aqueous [Ti(NH2O)(OH)(H2O)4]²⁺, pentagonal bipyramidal, singlet, ligand bound by 1 O on N and 1 amine N; ligand, in any protonation state: hydroxylamine
functional: B3LYP-D4/C-PCM with 12 explicit outer waters
mean bond length from Ti to the ligand's O on N: 1.905 Å
dav(Ti–N_amine): 2.064 Å
mean bond length ⟨Ti–OH⟩: 1.764 Å
average Ti–O distance to the coordinated water molecules: 2.143 Å
number of H-bonds donated by the solute to the outer waters: 9
number of H-bonds accepted by the solute from the outer waters: 2